Calculated properties

[DFT (PBEsol)] ScNbO4 (scandium orthoniobate) (Pc, No. 7): V/N = 11 Å³/atom
[DFT (PBEsol)] Pb2STe (C2/m), (010) surface, 17.6 Å film: IP = 4.7 eV
[DFT (PBEsol)] Si2GeSn (P3m1, No. 156), H_i (q = 0) defect, 32-atom cell, from the pure elements: formation energy = 0.8 eV
[DFT (PBE)] Na5ClBr4 (I4/mmm, No. 139): formation enthalpy = -1.7 eV/atom
[DFT (LDA)] As4P3I3 (Cm, No. 8), two-dimensional structure, 4 layers: density of states N(E) averaged over approximately EF ± 0.2 eV = 0.344 states/eV per atom
[DFT (PBEsol)] ZrO2 (P42/nmc), (100) surface, 5.4 Å film: calculated Eg^dir = 2.591 eV; vs lab value: ZrO2 (tetragonal, P42/nmc): smallest direct gap = 5.87 eV (film, nanostructure, 5 nm layers in Al2O3 nanolaminate, Al2O3 absorption subtracted, optical transmission and reflection)
[DFT (PBEsol)] MnP-type nickel monosilicide(100) surface (Pnma, No. 62), 7.8 Å film (remark: doubtful: it includes the strain energy of another functional's geometry): surface energy = 2.4 J/m²
[DFT (PBE)] 2H-elemental silver(10-10) surface, 7.4 Å film (remark: doubtful: it includes the strain energy of another functional's geometry): surface energy = 0.8 J/m²; vs lab value: Ag (Fm-3m): mean surface energy = 1.14 J/m² (crystal-vapor)